Simulation summary

At the DFT-r2SCAN level, Ag<sub>2</sub>Al<sub>2</sub>SeS<sub>3</sub> (space group C2, no. 5) shows an electron band mass of 0.22 mₑ. According to PBEsol+D3(BJ), Ag<sub>4</sub>Cu<sub>4</sub>Bi<sub>3</sub>Sb (space group P-43m, no. 215) has a density of states N(E) averaged over approximately E<sub>F</sub> ± 0.4 eV of 0.367 states/eV per atom. At the GFN1-xTB (tight binding) level, InGa<sub>3</sub>P<sub>3</sub>Sb (space group R3m, no. 160) (+0.5% biaxial strain in the (0001) plane) shows a volume per atom of 24.6 Å³ per atom. At the mBEEF level, AlSe (space group Pnnm, no. 58) shows a heat of formation of -0.76 eV atom⁻¹. According to DFT-HSE06, RbVI<sub>3</sub> (space group P6<sub>3</sub>/mmc, no. 194) (remark: not the ground state; without LO-TO splitting) has a highest phonon wavenumber at q = 0 (without LO–TO splitting) of 228 cm-1. According to DFT-HSE06, WMoCrC3 (space group P-6) has a minimum optical phonon frequency ω<sub>min</sub> at the Γ point (imaginary modes negative) of 233.1 cm-1. According to rev-vdW-DF2, HfSnS<sub>4</sub> (space group P-3m1, no. 164) (+1.5% biaxial strain in the (0001) plane) has an energy relative to the unstrained structure of 4.713 meV/atom and a mean biaxial stress (tension positive) of 2.194 GPa. According to DFT-r2SCAN, InGa<sub>5</sub>P<sub>4</sub>As<sub>2</sub> (space group P3m1, no. 156) (on the lattice of InAl5P4As2) (remark: without LO-TO splitting) has a highest phonon wavenumber at q = 0 (without LO–TO splitting) of 377 cm-1. At the LMBJ level, pyrite PtN<sub>2</sub> (+0.75% uniaxial strain along [001]) shows a calculated min. direct gap of 2.026 eV. At the DFT-HSE06 level, stannite-type Cu<sub>2</sub>ZnSiSe<sub>4</sub> (remark: doubtful: it includes the strain energy of another functional's geometry) shows a heat of formation of -0.54 eV atom⁻¹. According to DFT-PBEsol, Sb<sub>2</sub>S<sub>2</sub>Se (space group Pnnm, no. 58) has a heat of formation of -0.21 eV atom⁻¹. At the DFT-PBEsol level, Ag<sub>2</sub>Ga<sub>5</sub>Al (space group I4/mmm, no. 139) shows a density of states N(E) averaged over approximately E<sub>F</sub> ± 0.2 eV of 0.403 states/eV per atom, a C11 of 74.11 GPa, a C12 of 83.44 GPa, a C13 of 62.13 GPa, a C33 of 105.4 GPa and a C44 of -4.38 GPa. At the r²SCAN+D3(BJ) level, Li2ZrGeN2O2 (space group Pmm2) shows a volume per atom of 9.9 Å³ per atom. According to DFT-HSE06, MoWTi2Si4 (space group Pmm2) has a density of states N(E) averaged over approximately E<sub>F</sub> ± 0.2 eV of 0.380 states/eV per atom. At the DFT-HSE06 level, ScHfZnGa (space group P4mm) shows a density of states N(E) averaged over approximately E<sub>F</sub> ± 0.2 eV of 0.248 states/eV per atom and an average Fermi velocity of 3.389 10⁵ m/s. At the DFT-HSE06 level, Ba<sub>2</sub>Mg<sub>3</sub>Al (space group R-3m, no. 166) shows a bulk modulus B of 26 GPa.